First-principles data

r²SCAN gives Ti3Ag [Pm-3n] a reflectivity for light of wavelength 450 nm of 49 %, a reflectivity for light of wavelength 550 nm of 61 %, a reflectivity for light of wavelength 633 nm of 69 % and a reflectivity for light of wavelength 650 nm of 69 %. r²SCAN gives Ti5TaSn2 [P-4m2] a reflectivity for light of wavelength 450 nm of 50 %, a reflectivity for light of wavelength 550 nm of 53 %, a reflectivity for light of wavelength 633 nm of 56 % and a reflectivity for light of wavelength 650 nm of 56 %.